DFT results

compound  method  remark  result
gas-phase reaction Al(C2H5)2Cp → AlH(C2H5)Cp + C2H4  r2SCAN-D4//PBE0-D3(BJ)  the same calculation in ωB97M-V missed its lab check on main-group barriers  activation enthalpy at 298 K (one step) 141.7 kJ mol⁻¹
gas-phase reaction SiH2(NMe2)2 → SiH3(NMe2) + MeN=CH2  PBE0-D3(BJ)  not checked against measurements  enthalpy of activation at 298 K (one step) 282.3 kJ mol⁻¹; single-step entropy of activation, ΔS‡, at 298 K and 1 bar -10 J/(mol K)